Simulation summary

Compound  Case  Method  Remark  Initial-state Ga 1s core-level shift (CLS) from the mean Ga binding energy in the defect-free film [eV]  Initial-state Ga 1s core-level binding energy shift relative to the same atom in the defect-free structure [eV]
amorphous Ga2O3  Ga atom (with a share of the trapped electrons; neighbours O at 1.81, 1.85, 1.87 and 1.94 Å; nearest metal Ga at 2.77 Å; 3.61 Å from the defect) at an O vacancy (charge 0; the missing O was bonded to 3 Ga; nearest metals Ga at 2.1 Å, Ga at 2.1 Å, Ga at 2.3 Å, Ga at 3.0 Å and Ga at 3.2 Å)  r2SCAN  not checked against measurements; a learned potential made the glass; with the core hole its sign may differ  -0.57  0.11
amorphous In-Ga-Zn oxide (In:Ga:Zn = 1:4:1)  Ga atom (with a share of the trapped electrons; neighbours O at 1.92 and 2.04 Å; nearest metal Zn at 2.68 Å; 2.22 Å from the defect) at an O vacancy holding one H (charge -1; as H on metal; the missing O was bonded to 1 In, 2 Ga and 1 Zn; nearest metals Zn at 2.1 Å, In at 2.2 Å, Ga at 2.2 Å, Ga at 2.8 Å and Zn at 3.1 Å)  r2SCAN  not checked against measurements; a learned potential made the glass; it may ionize in a larger cell; metals trap two of the electrons, and in HSE06 such forms are almost never as stable as charge +1; without the cell's charged background, about 0.2 eV higher per unit of positive charge; with the core hole its sign may differ  -0.34  -0.52